{"formula": "Mg₃S₂Se₂Zn", "sg": "No. 6", "case": "2 + 2 superlattice", "xc": "hybrid DFT (HSE06)", "average distance from S to its 4 nearest neighbors [angstrom]": 2.437, "average distance from Se to its 4 nearest neighbors [angstrom]": 2.536}
{"formula": "Ag4Si2TeSSe4", "sg": "Cm", "case": "1 + 1 superlattice", "xc": "hybrid DFT (HSE06)", "average distance from S to its 4 nearest neighbors [angstrom]": 2.457, "average distance from Te to its 4 nearest neighbors [angstrom]": 2.681}